Task: estimate the B3LYP-D4/C-PCM with no outer waters result for [Cd(C6H5O7)(OH)(H2O)]²⁻ dissolved in water (roughly trigonal bipyramidal, singlet, ligand bound by 1 alcohol OH and 2 carboxyl O, protonated at coordinated alcohol O; ligand, in any protonation state: citrate).
Answer: minimum Cd–O_carboxyl bond distance 2.245 Å, length of the longest cadmium–carboxyl oxygen bond 2.349 Å, r(Cd–OH), ligand alcohol 2.305 Å, bond distance between cadmium and the hydroxyl oxygen 2.099 Å and bond length R(Cd–OH₂) 2.511 Å